[r2SCAN+rVV10] Na2Pa2Se6Zr [C2/m]: protactinium 6d density of states at the Fermi energy per eV per protactinium atom = 0.36, protactinium 5f density of states at the Fermi energy per eV per protactinium atom = 1.95, zirconium 4d density of states at the Fermi energy per eV per zirconium atom = 0.88, selenium 4p density of states at the Fermi energy per eV per selenium atom = 0.044